Q: What does HSE06 give for C1 Ga2 O1 (R-3m)?
A: The elastic constant C33 is 377.9 GPa, the elastic constant C44 is 64.66 GPa, the Poisson's ratio (Hill average) is 0.314, the longitudinal speed of sound in a polycrystal is 6.754 km/s, the transverse speed of sound in a polycrystal is 3.514 km/s and the elastic Debye temperature is 527.2 K.

Q: What does PBEsol give for Ni1 Pd1 Si1 (P4_2/mmc)?
A: The elastic constant C33 is 237.8 GPa, the elastic constant C44 is 57.52 GPa, the Drude plasma energy (mean over directions) is 6.244 eV, the Drude plasma energy (in the basal plane) is 5.413 eV, the Drude plasma energy (along c) is 7.640 eV and the resistivity times mean free path, ρλ (mean over directions) is 10.49 10⁻¹⁶ Ω m².